First-principles data

BaCa23Sn4O32 [Cmmm, #65] was studied in r²SCANh, where its net spin moment equals 0.0 μB/atom.

Within r²SCAN+rVV10, Y4BS3 [R-3m] (remark: the magnetic order is undecided) is found to have a net spin moment of 0.1 μB/atom.

Within r2SCAN meta-GGA, NaCdGeAs2 [P-1, #2] is found to have a net spin moment of 0.0 μB/atom.

alpha-MoB2 [P6/mmm, #191] was studied in r2SCAN meta-GGA, where its net spin moment equals 0.0 μB/atom.

Within r²SCAN+rVV10, Co(H2PO2)Cl·H2O [Pbca, #61] is found to have a net spin moment of 0.0 μB/atom.

Within r2SCAN meta-GGA, La3B2N4 [Immm, #71] is found to have a net spin moment of 0.0 μB/atom.

Li2PdP2O7 [Imma] was studied in r²SCAN+rVV10, where its net spin moment equals 0.0 μB/atom.

Within r2SCAN meta-GGA, MgNi47Cu16 [I4/mmm] (remark: the magnetic order is undecided) is found to have a net spin moment of 0.4 μB/atom.